formula, symmetry, system, functional, result
Ba₂Pd(101) slab, I4₁/amd, -, GGA-PBEsol, E_vac − E_F 2.3 eV
Sn₁₃Te₁₀S₃, R3, "temperature: 300, bands: hse06, carriers: holes, doping: 19", "strained cells' levels (r2SCAN, without spin-orbit coupling)", hole deformation potential 4.4 eV
PdGe2O6, Pnnm, -, HSE06 hybrid DFT, V/N 10 Å³/atom
Pd₅ZnS, P4/mmm, -, r2SCAN meta-GGA, total magnetic moment per atom 0.0 μB per atom